According to rev-vdW-DF2, AlCl3 on the TiN(111) surface with a full monolayer of F substituting for the next N layer (molecular adsorbate, areal density 1.08 nm⁻²) (remark: an idealized termination; at best metastable, as a reacted form is lower in r2SCAN+rVV10) has a min. d(Al–F), adsorbate Al to surface F of 2.01 angstrom. According to r2SCAN+rVV10, AlMe3 adsorbed on Si(111) with one F on each top Si atom (coverage 0.87 per nm², intact) (remark: an idealized termination) has a min. d(Al–F), adsorbate Al to surface F of 2.37 angstrom. According to r2SCAN+rVV10, AlMe3 adsorbed on fluorinated MgO(111), with 13.1 bridging F per nm² (coverage 1.09 per nm², intact) has a min. d(Al–F), adsorbate Al to surface F of 2.47 angstrom. At the r2SCAN+rVV10 level, AlMe3 adsorbed on amorphous SiO2 with 4.1 F per nm² (coverage 0.69 per nm², intact) (remark: one small patch, and a learned potential made the glass; the surface is metastable, as it has a lower form; at best metastable, as a reacted form is lower in r2SCAN+rVV10) shows a min. d(Al–F), adsorbate Al to surface F of 2.26 angstrom and a largest change in d(Al–C) from the free to the adsorbed molecule of 0.011 angstrom. According to r2SCAN+rVV10, AlMe2Cl adsorbed on fluorinated rutile TiO2(110), with 5.2 terminal F and 5.2 bridging F per nm² (coverage 0.87 per nm², intact) (remark: the gap nearly closes, so it's sensitive to the cell and method; the surface is metastable, as it has a lower form; at best metastable, as a reacted form is lower in r2SCAN+rVV10) has a min. d(Al–F), adsorbate Al to surface F of 1.76 angstrom and a largest change in d(Al–C) from the free to the adsorbed molecule of 0.094 angstrom.